{"compound": "Ti(NH3)* → Ti(NH2)* + H* on N/Ti-terminated TiN(100)", "method": "harmonic transition-state theory on r2SCAN+rVV10//rev-vdW-DF2", "remark": "the same calculation in rev-vdW-DF2 missed its lab check on barriers; the barrier may be too low, as DFT didn't follow the whole path", "log10(k1/s⁻¹), forward step, T = 200 °C": 11.3, "log10(k1/s⁻¹), forward step, T = 300 °C": 11.6, "log10(k1/s⁻¹), forward step, T = 400 °C": 11.8, "log₁₀(k_−1/s⁻¹), reverse step, per site with θ = 1 for each reacting adsorbate, T = 300 °C": 3.8}
{"compound": "on Rh(111), the step Rh(cyclo-CCHCHCHCH)(a) → Rh(a) + cyclo-CCHCHCHCH(a)", "method": "harmonic transition-state theory on RPBE//rev-vdW-DF2", "log10(k1/s⁻¹), forward step, T = 200 °C": 3.6, "log10(k1/s⁻¹), forward step, T = 300 °C": 5.2, "log10(k1/s⁻¹), forward step, T = 400 °C": 6.3, "log₁₀(k_−1/s⁻¹), reverse step, per site with θ = 1 for each reacting adsorbate, T = 300 °C": 11.5}
{"compound": "the reaction CH3NCH(O)O* → CH3NCHO* + O* on Cu(111)", "method": "harmonic transition-state theory on r2SCAN+rVV10//rev-vdW-DF2", "remark": "the same calculation in rev-vdW-DF2 missed its lab check on barriers", "log10(k1/s⁻¹), forward step, T = 200 °C": 10.8, "log10(k1/s⁻¹), forward step, T = 300 °C": 11.1, "log10(k1/s⁻¹), forward step, T = 400 °C": 11.4, "log₁₀(k_−1/s⁻¹), reverse step, per site with θ = 1 for each reacting adsorbate, T = 300 °C": 0.7}
{"compound": "HBr* + O* → OH* + Br* on Mo(110)", "method": "harmonic transition-state theory on r2SCAN+rVV10//rev-vdW-DF2", "remark": "the same calculation in rev-vdW-DF2 missed its lab check on barriers", "lg(kf/s⁻¹) at 200 °C, site-normalised, unit coverages": 12.2, "lg(kf/s⁻¹) at 300 °C, site-normalised, unit coverages": 12.2, "lg(kf/s⁻¹) at 400 °C, site-normalised, unit coverages": 12.2, "log₁₀(k_−1/s⁻¹), reverse step, per site with θ = 1 for each reacting adsorbate, T = 300 °C": -0.2}